* Pbcn W2C(010) on Pnma Ca2Ge(001): r2SCAN+rVV10 (remark: this method failed a lab check: work of separation) work of interfacial separation 2.49 J m⁻²
* CoRh4Zn2Sn (space group P4/mmm): r2SCAN + SOC magnetocrystalline anisotropy constant 0.27 MJ/m³, magnetocrystalline anisotropy energy 0.19 meV per magnetic atom, magnetocrystalline anisotropy field μ₀H_A 1.9 T, dimensionless magnetic hardness (κ) 1.66, upper limit of the energy product 24 kJ/m³
* Pt2PaAcGe2 (space group P-3m1): r²SCAN V_zz(Pt) 38.1 ×10²¹ V/m², Pt-site field-gradient asymmetry parameter 0.00, V_zz(Ge) 0.18 ×10²¹ V/m²
* LaCoN3 (space group P-1): r²SCAN root mean square displacement (RMSD) of La along the crystallographic a axis at 298 K 0.088 Å, u_rms(La) along b at 298 K 0.098 Å, La c-axis RMS displacement at 298 K 0.090 Å, root mean square displacement (RMSD) of Co along the crystallographic a axis at 298 K 0.108 Å, u_rms(Co) along b at 298 K 0.084 Å, Co c-axis RMS displacement at 298 K 0.099 Å
* monoclinic ZrO2 (space group P21/c), C on O's site, site 4e at 0.43 0.17 0.66: r2SCAN with HSE06 band edges (remark: further charges may be stable) classical electron capture barrier for charge state +4 0.61 eV
* Cu2Pd3Mn2 (space group C2/m): r2SCAN + SOC magnetocrystalline anisotropy constant 0.13 MJ/m³, magnetocrystalline anisotropy energy 0.040 meV per magnetic atom
* AuY2Te (space group Cmcm), 197Au Mössbauer effect: r2SCAN+rVV10 Au quadrupole splitting 1.82 mm/s, V_zz(Au) 16.3 ×10²¹ V/m², Au-site field-gradient asymmetry parameter 0.57
* SnAuTi4C2 (space group P-6m2), 197Au Mössbauer effect: r²SCAN Au quadrupole splitting -4.08 mm/s, V_zz(Au) -38.5 ×10²¹ V/m², Au-site field-gradient asymmetry parameter 0.00